Computed values

PdNi<sub>2</sub>B(001) surface (Cmcm, No. 63), 6.6 Å thick film by PET-OMat-S (machine-learned potential) → surface energy γ 1.91 J/m²
Hf<sub>3</sub>CoGe<sub>2</sub>(100) surface (Pnma, No. 62), 15.8 Å thick film by HSEsol (remark: doubtful: it includes the strain energy of another functional's geometry) → surface energy γ 2.02 J/m²
MnNi<sub>3</sub>Zn<sub>2</sub>(10-10) surface (P-3m1, No. 164), 7.0 Å thick film by PBEsol → surface energy γ 2.11 J/m²
KGdS<sub>2</sub>(11-20) surface (R-3m, No. 166), 6.1 Å thick film by MACE-MPA-0 (machine-learned potential) → surface energy γ 0.75 J/m²